{"compound": "IrCo₂Al₄(0001) surface", "space_group": "No. 166", "system": "6.5 Å thin film", "method": "PBEsol", "average DOS within approximately ±0.2 eV of the Fermi level [states/eV per atom]": 0.618}
{"compound": "rhombohedral Bi₂Te₃", "space_group": "No. 166", "system": "silicon-on-tellurium substitution (6-fold site), 1/21 substitution", "method": "r2SCAN+D3(BJ)", "ΔE_sub [eV]": 3.0}